Relaxed structures from a DFT study of randomly placed Al atoms on Nb sites in Nb3Al (Pm-3n); 6.2 per 100 lattice sites, or 8% of the Nb sites

They can include metastable forms, forms that only their symmetry keeps from distorting, and reference structures, such as a clean host or a free molecule. Many lattices were held, and may come from another functional. Learned potentials proposed many of the starting structures, and made any amorphous part.

A periodic cell (60 Al and 132 Nb atoms), relaxed in PBEsol with the lattice free:
192
Lattice="-0.0223 -10.332 -10.3359 0.0578 -10.3077 10.3114 -15.4384 0.0266 -0.0601" pbc="T T T"
Nb -14.188 -10.344 -7.868
Al -12.886 -12.891 -7.795
Nb -9.068 -10.333 -7.783
Nb -3.865 -10.339 -7.829
Al -7.809 -7.743 -7.765
Nb -6.468 -10.289 -7.729
Nb -1.297 -10.295 -7.71
Nb -11.661 -10.249 -7.737
Nb -10.305 -12.918 -6.499
Nb -5.162 -12.87 -6.493
Nb -0.017 -12.886 -6.463
Nb -10.387 -7.751 -6.481
Al -0.207 -7.75 -6.496
Nb -5.211 -7.732 -6.536
Al -10.286 -15.472 -5.197
Al -5.143 -15.401 -5.189
Nb -12.864 -14.174 -5.207
Nb -7.712 -14.185 -5.235
Nb -2.574 -14.193 -5.18
Nb -12.869 -11.63 -5.226
Nb -7.703 -11.582 -5.244
Nb -2.587 -11.574 -5.206
Al -10.288 -10.384 -5.206
Al -5.143 -10.31 -5.234
Al -12.861 -9.018 -5.214
Nb -7.739 -9.012 -5.174
Nb -2.558 -9.022 -5.169
Al -12.872 -6.481 -5.233
Nb -7.754 -6.454 -5.239
Nb -2.576 -6.459 -5.186
Al -0.008 -10.386 -5.146
Nb -15.426 -12.924 -3.945
Nb -10.289 -12.923 -3.913
Nb -5.151 -12.851 -3.908
Nb -15.288 -7.731 -3.927
Al -10.122 -7.739 -3.858
Al -5.128 -7.747 -3.895
Nb -14.08 -5.232 -2.751
Nb -14.174 -15.455 -2.663
Al -7.718 -12.922 -2.656
Nb -14.081 -10.241 -2.703
Nb -9.002 -5.172 -2.654
Nb -3.853 -5.181 -2.672
Al -7.708 -18.074 -2.58
Nb -11.579 -15.45 -2.598
Nb -8.96 -15.498 -2.638
Nb -6.409 -15.48 -2.589
Nb -3.85 -15.468 -2.632
Nb -1.279 -15.491 -2.592
Al -12.861 -12.885 -2.644
Al -2.571 -12.892 -2.618
Nb -11.533 -10.332 -2.571
Nb -8.985 -10.259 -2.625
Nb -6.435 -10.305 -2.587
Nb -3.869 -10.288 -2.65
Nb -1.254 -10.336 -2.558
Al -2.455 -7.739 -2.586
Nb -11.554 -5.127 -2.58
Nb -6.414 -5.126 -2.576
Nb -1.256 -5.124 -2.571
Al -12.879 -2.59 -2.613
Al -7.738 -2.575 -2.617
Al -12.756 -7.737 -2.517
Al -7.654 -7.711 -2.544
Nb -15.373 -7.733 -1.39
Nb -15.433 -2.625 -1.382
Nb -10.31 -2.601 -1.362
Nb -5.144 -2.566 -1.352
Nb -10.328 -18.061 -1.349
Nb -5.083 -18.067 -1.266
Al 0.009 -18.065 -1.324
Nb -5.156 -12.893 -1.318
Nb -10.285 -12.849 -1.329
Nb 0.005 -12.837 -1.305
Nb -10.208 -7.709 -1.261
Nb -5.073 -7.73 -1.262
Nb -12.859 -19.322 -0.141
Nb -12.866 -16.764 -0.09
Nb -12.831 -14.193 -0.062
Nb -12.829 -11.582 -0.107
Nb -2.532 -11.587 -0.06
Al -15.388 -10.29 -0.07
Al -15.414 -5.158 -0.085
Nb -7.74 -1.269 -0.062
Nb -7.702 -19.343 -0.027
Nb -2.567 -19.348 -0.043
Nb -7.712 -16.767 -0.033
Nb -2.569 -16.772 -0.039
Al -10.284 -15.475 -0.041
Al -5.132 -15.477 -0.041
Al 0 -15.4 -0.02
Nb -7.7 -14.237 -0.045
Nb -2.565 -14.179 -0.031
Al -7.703 -11.597 -0.027
Al -10.278 -10.264 -0.019
Al -5.124 -10.301 -0.048
Nb -12.837 -8.995 0.036
Nb -7.673 -8.96 -0.007
Nb -2.525 -9.042 -0.011
Nb -2.559 -6.475 -0.03
Nb -12.795 -6.434 0.002
Nb -7.666 -6.449 -0.011
Al -5.113 -5.158 -0.033
Al -10.241 -5.127 -0.022
Nb -12.846 -3.858 -0.05
Nb -7.683 -3.853 -0.045
Nb -2.561 -3.876 -0.03
Nb -12.886 -1.26 -0.008
Nb -2.58 -1.274 -0.035
Al -0.028 -0.081 -0.023
Al -10.316 0.008 -0.039
Al -5.164 -0.014 -0.013
Nb -5.153 -18.058 1.248
Al 0.018 -18.064 1.249
Nb -15.373 -12.864 1.235
Nb -10.268 -12.918 1.243
Nb -5.135 -12.906 1.239
Nb -5.122 -7.781 1.247
Nb -15.366 -7.724 1.224
Nb -15.423 -2.57 1.218
Nb -10.299 -18.054 1.263
Nb -10.274 -7.712 1.264
Nb -5.139 -2.602 1.267
Nb -10.309 -2.542 1.252
Al -12.852 -18.05 2.44
Al -2.621 -18.056 2.534
Nb -14.136 -15.473 2.472
Nb -9.006 -15.474 2.525
Nb -3.806 -15.477 2.475
Al -12.819 -12.92 2.483
Al -2.494 -12.924 2.534
Al -3.812 -10.385 2.483
Nb -14.092 -10.277 2.509
Nb -11.545 -10.278 2.545
Al -7.703 -7.689 2.533
Al -2.483 -7.734 2.52
Nb -14.142 -5.154 2.477
Nb -3.85 -5.191 2.537
Nb -11.546 -5.083 2.544
Al -7.718 -2.542 2.526
Nb -11.613 -15.527 2.603
Nb -6.415 -15.457 2.564
Nb -1.242 -15.484 2.613
Al -7.705 -12.91 2.57
Nb -8.96 -10.273 2.552
Nb -6.434 -10.255 2.566
Nb -1.193 -10.326 2.57
Al -12.815 -7.688 2.563
Nb -8.966 -5.144 2.569
Nb -6.396 -5.086 2.567
Nb -1.29 -5.115 2.579
Al -2.563 -2.564 2.553
Nb -15.376 -12.883 3.802
Nb -10.288 -12.859 3.832
Nb -5.116 -12.872 3.795
Nb -10.227 -7.705 3.852
Nb 0.027 -7.725 3.86
Al -5.192 -7.638 3.873
Al -5.091 -15.452 5.062
Al -10.243 -15.408 5.098
Nb -12.818 -14.187 5.096
Nb -7.664 -14.19 5.122
Nb -2.511 -14.178 5.109
Al -12.826 -11.567 5.099
Nb -7.689 -11.573 5.135
Nb -2.545 -11.562 5.099
Al 0.016 -10.271 5.132
Al -10.236 -10.245 5.123
Nb -7.647 -9.006 5.06
Nb -2.548 -9.029 5.12
Nb -12.836 -8.938 5.105
Nb -2.552 -6.461 5.099
Nb -12.852 -6.407 5.102
Al 0.006 -5.152 5.136
Al 0.04 -15.428 5.161
Al -5.138 -10.355 5.15
Nb -7.705 -6.421 5.181
Nb -15.372 -12.816 6.35
Nb -10.269 -12.855 6.369
Nb -5.121 -12.925 6.372
Nb -10.231 -7.7 6.418
Al -5.116 -7.725 6.422
Nb -0.009 -7.717 6.368
Nb -14.118 -10.26 7.649
Al -12.829 -7.679 7.629
Al -2.518 -12.881 7.69
Nb -11.573 -10.256 7.713
Nb -8.954 -10.292 7.658
Nb -6.377 -10.316 7.737
Nb -3.83 -10.306 7.692
Nb -1.236 -10.277 7.703
Al -2.549 -7.722 7.703

A periodic cell (60 Al and 132 Nb atoms), relaxed in PBEsol with the lattice free:
192
Lattice="5.1489 -10.3091 5.1536 15.458 5.1516 -0.0174 -0.018 5.1532 15.4757" pbc="T T T"
Al 0.01 0.003 0.033
Nb 10.298 2.576 1.252
Nb 15.504 2.577 1.309
Al 7.71 -2.555 2.514
Nb 6.461 -0.005 2.542
Nb 11.584 -0.006 2.535
Al 7.637 2.592 2.524
Al 2.597 -2.549 2.61
Nb 3.857 0.035 2.579
Nb 9.045 0.039 2.582
Nb 14.171 -0.017 2.598
Nb 1.248 0.054 2.596
Al 12.934 2.535 2.553
Nb 14.135 5.107 2.552
Nb 16.783 0.009 2.656
Nb 5.168 -2.552 3.83
Nb 5.114 2.618 3.818
Al 10.299 -2.591 3.865
Nb 15.502 -2.579 3.892
Al 10.365 2.548 3.875
Nb 15.515 2.546 3.91
Nb 7.658 -6.427 5.131
Nb 12.859 -6.403 5.142
Al 10.286 -5.231 5.125
Al 15.503 -5.161 5.13
Al 5.171 -5.088 5.133
Nb 7.743 -3.861 5.101
Nb 7.736 -1.273 5.13
Al 17.967 -1.304 5.076
Al 5.194 0.047 5.103
Nb 2.592 1.243 5.12
Nb 7.773 1.308 5.109
Nb 12.861 3.836 5.144
Al 15.43 5.127 5.127
Nb 7.715 -9.008 5.189
Nb 12.928 -3.858 5.19
Nb 18.057 -3.898 5.156
Nb 2.601 -3.837 5.205
Nb 2.617 -1.312 5.193
Nb 12.84 -1.277 5.165
Al 10.302 0.05 5.175
Al 15.398 0.006 5.171
Nb 12.876 1.267 5.193
Nb 7.702 3.867 5.153
Al 10.318 5.172 5.211
Nb 10.22 -7.786 6.408
Al 10.3 -2.574 6.432
Nb 15.4 -2.603 6.448
Al 5.245 -2.502 6.431
Nb 5.202 2.58 6.41
Nb 5.071 -7.641 6.471
Nb 10.28 2.601 6.486
Nb 15.434 2.554 6.484
Al 14.134 -5.092 7.641
Al 7.664 -7.705 7.728
Nb 8.982 -5.154 7.708
Nb 16.766 -5.234 7.724
Nb 6.46 -5.107 7.717
Nb 11.503 -5.113 7.708
Al 18.007 -2.688 7.723
Al 1.296 0.029 7.728
Nb 3.935 -0.033 7.733
Nb 6.465 0 7.718
Nb 11.552 0.007 7.736
Nb 14.086 -0.004 7.72
Al 2.622 2.56 7.705
Al 7.733 2.572 7.734
Al 12.837 2.577 7.732
Nb 14.11 5.133 7.697
Al 2.578 -2.566 7.759
Al 7.725 -2.571 7.775
Al 12.843 -2.555 7.769
Nb 9.017 -0.015 7.758
Al 16.723 0.03 7.775
Nb 9.033 5.145 7.757
Nb 11.581 5.161 7.767
Al 3.83 -5.192 7.882
Nb 5.107 -7.761 9.012
Nb 5.132 -2.6 9.046
Nb 15.484 -2.6 8.989
Nb 5.165 2.518 8.999
Nb 10.293 2.555 9.034
Nb 15.409 2.572 8.999
Nb 15.444 7.713 8.989
Nb 10.296 -2.597 9.075
Nb 7.722 -6.462 10.287
Al 5.176 -5.175 10.338
Al 10.289 -5.157 10.303
Nb 7.73 -3.883 10.287
Nb 12.875 -3.903 10.279
Nb 18.023 -3.906 10.322
Nb 2.57 -1.307 10.271
Nb 7.709 -1.331 10.331
Nb 12.832 -1.315 10.341
Nb 17.972 -1.317 10.274
Al 5.156 -0.031 10.309
Al 10.28 -0.02 10.337
Al 15.393 0 10.308
Nb 2.587 1.259 10.313
Nb 7.717 1.269 10.319
Nb 12.87 1.27 10.276
Nb 18.046 1.296 10.312
Nb 2.556 3.833 10.298
Nb 7.702 3.877 10.316
Nb 12.884 3.864 10.304
Al 5.131 5.136 10.295
Al 10.278 5.144 10.325
Al 15.415 5.157 10.318
Nb 12.858 6.438 10.304
Nb 15.452 2.58 11.513
Nb 5.122 -7.753 11.584
Nb 5.158 -2.607 11.595
Nb 10.295 -2.6 11.611
Nb 15.436 -2.536 11.568
Nb 5.125 2.535 11.591
Nb 10.244 2.564 11.592
Nb 15.439 7.714 11.587
Nb 3.831 0.007 12.844
Nb 16.72 -0.009 12.848
Nb 19.288 -0.029 12.838
Al 12.84 2.573 12.829
Al 18.043 2.573 12.826
Nb 11.612 5.172 12.844
Nb 6.452 -5.197 12.918
Nb 9.004 -5.19 12.879
Nb 11.591 -5.17 12.853
Al 7.714 -2.632 12.864
Al 12.866 -2.581 12.895
Al 18.007 -2.582 12.874
Nb 6.436 0.014 12.885
Nb 8.974 -0.002 12.91
Nb 11.587 0.007 12.868
Nb 14.169 0.001 12.905
Al 2.562 2.561 12.91
Al 7.692 2.6 12.875
Nb 3.831 5.136 12.874
Nb 14.169 5.143 12.897
Nb 6.412 5.203 12.865
Nb 8.997 5.16 12.888
Nb 16.702 5.157 12.919
Al 12.88 7.742 12.887
Nb 5.129 -2.603 14.161
Nb 10.273 -2.571 14.189
Nb 15.438 -2.592 14.193
Nb 5.158 2.591 14.193
Nb 10.276 2.605 14.176
Al 15.45 2.57 14.167
Nb 15.443 7.711 14.205
Nb 10.309 7.766 14.191
Nb 7.697 -3.931 15.444
Al 5.1 0.018 15.431
Nb 7.726 1.344 15.44
Nb 12.906 1.329 15.449
Nb 18.056 1.307 15.434
Nb 17.999 3.846 15.42
Al 10.299 5.189 15.439
Al 5.133 -5.182 15.456
Nb 12.848 -3.853 15.456
Al 7.706 -1.292 15.463
Nb 18.024 -1.279 15.475
Nb 12.874 -1.241 15.503
Al 15.461 -0.028 15.504
Al 10.329 0.054 15.461
Nb 2.539 3.879 15.471
Nb 7.754 3.888 15.455
Nb 12.848 3.851 15.484
Al 5.133 5.139 15.459
Al 15.433 5.167 15.549
Nb 12.858 6.446 15.472
Nb 7.707 6.47 15.454
Nb 12.89 9.022 15.489
Nb 2.538 1.267 15.557
Nb 5.144 -2.587 16.679
Nb 10.3 -2.544 16.73
Nb 10.299 2.613 16.7
Nb 15.429 -2.594 16.773
Nb 5.126 2.538 16.752
Nb 15.453 2.566 16.818
Nb 6.427 -5.17 18.023
Al 7.736 -2.614 18.026
Al 12.866 -2.544 18.04
Nb 3.883 0.027 18.011
Nb 6.437 0 18.029
Nb 8.99 0.027 18.041
Nb 11.559 0.027 18.038
Nb 16.756 0.03 18.028
Nb 19.332 0.017 18.03
Al 12.893 2.584 18.04
Al 18.031 2.568 17.984
Nb 14.157 0.041 18.068
Al 5.191 -2.639 19.312
Nb 10.297 -2.618 19.301

A periodic cell (60 Al and 132 Nb atoms), relaxed in PBEsol with the lattice free:
192
Lattice="0.0061 -10.367 -10.3112 -0.0054 -10.2947 10.2387 -15.4927 -5.165 -0.0095" pbc="T T T"
Nb -10.304 -12.994 -9.011
Nb -5.152 -12.951 -9.041
Nb -9.027 -15.551 -7.753
Al -7.737 -12.975 -7.797
Al -2.635 -12.991 -7.791
Al -1.279 -10.345 -7.754
Nb -14.156 -15.532 -7.72
Nb -11.618 -15.518 -7.742
Al -12.889 -12.93 -7.735
Nb -6.444 -10.339 -7.729
Nb -3.913 -10.334 -7.724
Nb -5.146 -12.95 -6.483
Nb -0.032 -12.888 -6.503
Nb -10.313 -12.897 -6.441
Nb -15.445 -12.847 -6.436
Nb -2.56 -11.653 -5.287
Nb -12.897 -19.476 -5.248
Al -12.917 -16.822 -5.193
Nb -7.745 -16.773 -5.19
Al -15.43 -15.491 -5.179
Al -10.279 -15.483 -5.183
Al -5.169 -15.515 -5.199
Nb -7.734 -14.251 -5.175
Nb -12.835 -14.175 -5.174
Nb -2.596 -14.206 -5.212
Nb -12.952 -11.618 -5.174
Al -7.726 -11.623 -5.184
Al -10.366 -10.293 -5.168
Al -5.156 -10.317 -5.18
Nb -7.774 -8.99 -5.15
Nb -2.567 -6.388 -5.159
Al -2.655 -9.021 -5.098
Nb -15.451 -18.12 -3.957
Nb -10.302 -18.121 -3.934
Nb -5.146 -18.085 -3.927
Nb -10.32 -12.919 -3.903
Nb -5.127 -12.918 -3.913
Nb -10.339 -7.752 -3.866
Nb 0.003 -7.767 -3.912
Nb -5.165 -7.746 -3.872
Nb -11.608 -20.722 -2.653
Nb -11.632 -15.524 -2.66
Nb -6.452 -15.518 -2.665
Nb -3.841 -15.479 -2.651
Al -2.561 -12.869 -2.69
Nb -14.198 -20.694 -2.648
Nb -9.02 -20.632 -2.629
Al -12.909 -18.144 -2.626
Al -2.583 -18.093 -2.606
Al -7.737 -18.048 -2.586
Nb -14.194 -15.51 -2.607
Nb -9.026 -15.472 -2.605
Nb -1.265 -15.51 -2.629
Al -7.71 -12.956 -2.571
Al -12.887 -12.909 -2.607
Nb -9.019 -10.369 -2.609
Nb -6.46 -10.353 -2.64
Nb -14.198 -10.343 -2.592
Nb -11.587 -10.3 -2.582
Nb -3.886 -10.312 -2.615
Nb -1.298 -10.337 -2.621
Al -12.928 -7.762 -2.576
Al -7.786 -7.779 -2.587
Al -2.569 -7.726 -2.559
Al -6.448 -5.175 -2.572
Nb -3.796 -5.174 -2.552
Nb -1.286 -5.169 -2.582
Nb -10.348 -18.083 -1.379
Nb -5.118 -12.913 -1.379
Nb -0.011 -12.88 -1.357
Nb -5.139 -18.114 -1.342
Nb -0.016 -18.086 -1.299
Nb -15.451 -12.909 -1.333
Nb -10.292 -12.935 -1.318
Nb -10.332 -7.755 -1.281
Nb -5.168 -7.729 -1.325
Nb -15.486 -7.754 -1.238
Al -2.526 -14.206 -0.156
Nb -12.917 -21.969 -0.078
Nb -7.773 -21.957 -0.123
Al -15.463 -20.698 -0.07
Al -10.327 -20.673 -0.064
Al -5.204 -20.643 -0.05
Nb -12.956 -16.819 -0.058
Nb -2.578 -16.827 -0.063
Al -5.166 -15.553 -0.113
Al -10.352 -15.504 -0.051
Nb -12.949 -14.206 -0.076
Nb -2.591 -11.574 -0.078
Al -5.194 -10.32 -0.102
Al -0.026 -10.321 -0.055
Nb -7.75 -9.063 -0.06
Al -2.661 -1.322 -0.072
Nb -12.889 -24.553 -0.026
Nb -12.885 -19.398 -0.047
Nb -7.76 -19.36 -0.012
Nb -2.586 -19.357 0.006
Nb -7.757 -16.774 -0.044
Nb -7.737 -14.219 -0.023
Nb -12.877 -11.614 -0.012
Nb -7.729 -11.63 0.022
Al -15.468 -10.364 -0.037
Al -10.286 -10.333 -0.042
Nb -12.94 -9.071 -0.012
Nb -2.612 -9.048 -0.016
Nb -12.924 -6.479 0.006
Nb -7.756 -6.457 -0.031
Nb -2.593 -6.478 0.006
Al -15.435 -5.168 0.001
Al -10.328 -5.178 -0.01
Al -5.145 -5.182 0.015
Nb -2.593 -3.951 -0.017
Nb -7.737 -3.888 -0.045
Nb -10.327 -18.105 1.221
Nb -5.166 -18.076 1.22
Al -5.287 -12.888 1.238
Nb -0.019 -12.913 1.221
Nb -0.039 -18.147 1.265
Nb -10.301 -12.911 1.258
Nb -15.466 -7.821 1.288
Nb -10.296 -7.755 1.302
Nb -5.176 -7.775 1.272
Nb -0.018 -7.774 1.273
Nb -14.228 -20.68 2.497
Nb -11.602 -20.633 2.501
Nb -9.007 -20.647 2.509
Al -12.901 -18.09 2.511
Al -7.739 -18.041 2.531
Al -2.618 -17.98 2.522
Nb -14.208 -15.521 2.507
Nb -11.631 -15.493 2.516
Nb -9.034 -15.464 2.537
Nb -6.403 -15.494 2.493
Nb -3.863 -15.378 2.486
Nb -1.334 -15.445 2.509
Al -12.943 -12.932 2.508
Nb -6.48 -10.376 2.53
Al -11.593 -10.344 2.531
Nb -1.259 -10.299 2.523
Al -12.919 -7.758 2.537
Al -7.746 -7.745 2.514
Al -1.322 -5.18 2.548
Al -7.759 -12.927 2.579
Al -2.55 -12.823 2.553
Nb -14.203 -10.318 2.556
Nb -8.978 -10.336 2.561
Al -3.874 -10.254 2.592
Al -2.596 -7.739 2.574
Nb -6.476 -5.166 2.569
Nb -3.938 -5.191 2.561
Nb -15.465 -18.014 3.773
Nb -10.305 -18.031 3.801
Nb -5.14 -18.003 3.817
Nb -10.328 -12.923 3.809
Nb -10.357 -7.751 3.841
Nb -5.198 -7.736 3.835
Nb -0.001 -7.698 3.795
Nb -5.17 -12.852 3.855
Nb -12.941 -19.34 5.084
Nb -12.912 -16.781 5.082
Nb -7.712 -16.748 5.095
Al -15.489 -15.462 5.091
Al -10.347 -15.484 5.089
Al -5.116 -15.441 5.062
Al -0.013 -15.43 5.081
Nb -12.93 -14.157 5.072
Nb -7.771 -14.202 5.104
Nb -2.574 -14.139 5.08
Nb -7.728 -11.661 5.099
Nb -12.938 -11.613 5.096
Nb -2.576 -11.584 5.14
Al -10.31 -10.378 5.123
Al -15.488 -10.316 5.117
Al -5.178 -10.336 5.136
Al -7.75 -9.037 5.094
Nb -2.584 -9.019 5.126
Nb -2.616 -6.434 5.134
Nb -10.317 -12.938 6.381
Nb -5.15 -12.903 6.397
Nb -0.025 -12.88 6.397
Nb -0.033 -7.745 6.394
Nb -14.218 -15.472 7.666
Nb -11.644 -15.48 7.675
Nb -9.107 -15.472 7.662
Al -12.935 -12.906 7.675
Al -7.787 -12.864 7.657
Al -2.578 -12.915 7.667
Nb -6.473 -10.299 7.694
Nb -3.899 -10.328 7.685
Nb -1.308 -10.296 7.69
Nb -5.171 -12.875 8.947
Nb -10.343 -12.862 8.952

A periodic cell (48 Al and 144 Nb atoms), relaxed in PBEsol with the lattice free:
192
Lattice="-0.002 -10.334 -10.3312 0.0026 -10.3272 10.3242 -15.4952 0.0004 -0.0035" pbc="T T T"
Nb -14.204 -10.331 -7.754
Nb -11.623 -10.334 -7.751
Nb -9.039 -10.332 -7.753
Nb -3.874 -10.332 -7.752
Al -7.749 -7.751 -7.751
Al -12.914 -7.75 -7.752
Nb -6.458 -10.335 -7.749
Nb -1.292 -10.334 -7.748
Al -2.584 -7.75 -7.75
Nb -10.331 -12.915 -6.46
Nb -5.166 -12.915 -6.459
Nb -0.001 -12.915 -6.458
Nb -0.001 -7.75 -6.456
Nb -10.332 -7.75 -6.459
Nb -5.166 -7.75 -6.458
Nb -12.912 -14.206 -5.171
Nb -7.747 -14.206 -5.169
Nb -2.583 -14.206 -5.168
Nb -12.914 -11.622 -5.171
Nb -7.749 -11.622 -5.169
Nb -2.584 -11.622 -5.168
Al -10.332 -10.333 -5.171
Al -5.167 -10.333 -5.169
Al -0.002 -10.333 -5.168
Nb -12.913 -9.04 -5.169
Nb -7.748 -9.041 -5.168
Nb -2.583 -9.04 -5.167
Nb -12.914 -6.456 -5.169
Nb -7.749 -6.457 -5.168
Nb -2.584 -6.457 -5.166
Al -10.332 -5.168 -5.169
Al -5.167 -5.168 -5.168
Al -0.002 -5.168 -5.166
Nb -10.33 -12.915 -3.88
Nb -5.165 -12.915 -3.878
Nb 0 -12.915 -3.877
Nb -10.33 -7.75 -3.878
Nb -5.165 -7.75 -3.877
Nb 0 -7.75 -3.875
Nb -14.203 -15.495 -2.592
Nb -11.621 -15.497 -2.589
Nb -9.038 -15.495 -2.591
Nb -6.456 -15.498 -2.587
Nb -3.873 -15.495 -2.589
Nb -1.291 -15.498 -2.586
Al -12.913 -12.914 -2.59
Al -7.748 -12.914 -2.589
Al -2.583 -12.914 -2.588
Nb -14.203 -10.33 -2.59
Nb -11.622 -10.332 -2.587
Nb -9.038 -10.33 -2.589
Nb -6.457 -10.333 -2.586
Nb -3.873 -10.33 -2.588
Nb -1.292 -10.333 -2.584
Al -12.913 -7.748 -2.589
Al -7.748 -7.749 -2.588
Al -2.583 -7.749 -2.586
Nb -14.203 -5.164 -2.588
Nb -11.622 -5.167 -2.585
Nb -9.038 -5.165 -2.587
Nb -6.457 -5.167 -2.584
Nb -3.873 -5.165 -2.586
Nb -1.291 -5.167 -2.582
Al -12.914 -2.583 -2.587
Al -7.749 -2.584 -2.585
Al -2.584 -2.583 -2.584
Nb -10.33 -18.079 -1.298
Nb -5.165 -18.079 -1.297
Nb 0 -18.079 -1.296
Nb -10.331 -12.913 -1.297
Nb -5.165 -12.914 -1.295
Nb 0 -12.914 -1.294
Nb -10.331 -7.748 -1.295
Nb -5.166 -7.748 -1.294
Nb -0.001 -7.748 -1.292
Nb -10.331 -2.583 -1.293
Nb -5.166 -2.583 -1.292
Nb -0.001 -2.583 -1.29
Nb -12.912 -19.369 -0.009
Nb -7.747 -19.369 -0.007
Nb -2.582 -19.369 -0.006
Nb -12.913 -16.785 -0.009
Nb -7.748 -16.786 -0.008
Nb -2.583 -16.786 -0.006
Al -10.331 -15.497 -0.009
Al -5.166 -15.497 -0.007
Al -0.001 -15.497 -0.006
Nb -12.912 -14.204 -0.007
Nb -7.747 -14.204 -0.005
Nb -2.582 -14.204 -0.004
Nb -12.913 -11.62 -0.007
Nb -7.748 -11.62 -0.006
Nb -2.583 -11.62 -0.004
Al -10.331 -10.332 -0.007
Al -5.166 -10.332 -0.006
Al -0.001 -10.332 -0.004
Nb -12.912 -9.039 -0.005
Nb -7.747 -9.039 -0.004
Nb -2.582 -9.039 -0.003
Nb -12.913 -6.455 -0.005
Nb -7.748 -6.455 -0.004
Nb -2.583 -6.455 -0.003
Al -10.331 -5.166 -0.005
Al -5.166 -5.166 -0.004
Al -0.001 -5.166 -0.003
Nb -12.912 -3.873 -0.003
Nb -7.747 -3.874 -0.002
Nb -2.582 -3.873 -0.001
Nb -12.914 -1.289 -0.003
Nb -7.749 -1.29 -0.002
Nb -2.584 -1.29 -0.001
Al -10.331 -0.001 -0.003
Al -5.166 -0.001 -0.002
Al -0.001 -0.001 -0.001
Nb -10.329 -18.079 1.283
Nb -5.164 -18.079 1.284
Nb 0.001 -18.079 1.285
Nb -10.329 -12.914 1.284
Nb -5.164 -12.914 1.286
Nb 0.001 -12.914 1.287
Nb -10.329 -7.748 1.286
Nb -5.164 -7.748 1.287
Nb 0.001 -7.748 1.288
Nb -10.329 -2.583 1.288
Nb -5.164 -2.583 1.289
Nb 0.001 -2.583 1.29
Nb -14.202 -15.493 2.572
Nb -11.62 -15.496 2.575
Nb -9.037 -15.494 2.573
Nb -6.455 -15.497 2.577
Nb -3.872 -15.493 2.574
Nb -1.29 -15.496 2.578
Al -12.912 -12.912 2.574
Al -7.747 -12.913 2.575
Al -2.582 -12.912 2.576
Nb -14.202 -10.328 2.574
Nb -11.62 -10.331 2.577
Nb -9.037 -10.328 2.575
Nb -6.455 -10.331 2.578
Nb -3.872 -10.328 2.576
Nb -1.29 -10.331 2.58
Al -12.912 -7.747 2.575
Al -7.747 -7.747 2.576
Al -2.582 -7.747 2.578
Nb -14.202 -5.163 2.575
Nb -11.62 -5.165 2.579
Nb -9.037 -5.163 2.576
Nb -6.455 -5.166 2.58
Nb -3.872 -5.163 2.578
Nb -1.29 -5.165 2.581
Al -12.912 -2.581 2.577
Al -7.747 -2.582 2.578
Al -2.582 -2.582 2.58
Nb -10.329 -12.912 3.867
Nb -5.164 -12.912 3.868
Nb 0.001 -12.912 3.87
Nb -10.329 -7.746 3.869
Nb -5.164 -7.747 3.87
Nb 0.001 -7.747 3.871
Nb -12.91 -14.202 5.157
Nb -7.745 -14.202 5.158
Nb -2.58 -14.202 5.16
Nb -12.912 -11.618 5.157
Nb -7.747 -11.619 5.158
Nb -2.582 -11.619 5.16
Al -10.329 -10.33 5.157
Al -5.164 -10.33 5.158
Al 0.001 -10.33 5.16
Nb -12.91 -9.037 5.159
Nb -7.745 -9.037 5.16
Nb -2.58 -9.037 5.161
Nb -12.912 -6.453 5.159
Nb -7.747 -6.453 5.16
Nb -2.582 -6.453 5.161
Al -10.329 -5.164 5.159
Al -5.164 -5.165 5.16
Al 0 -5.165 5.161
Nb -10.328 -12.912 6.448
Nb -5.163 -12.912 6.449
Nb -10.328 -7.746 6.45
Nb 0.002 -12.912 6.451
Nb -5.163 -7.747 6.451
Nb 0.002 -7.747 6.452
Nb -14.201 -10.326 7.738
Nb -11.619 -10.329 7.741
Nb -9.036 -10.326 7.739
Nb -6.454 -10.329 7.742
Nb -3.871 -10.326 7.74
Nb -1.289 -10.329 7.743
Al -12.911 -7.745 7.739
Al -7.746 -7.746 7.74
Al -2.581 -7.745 7.742
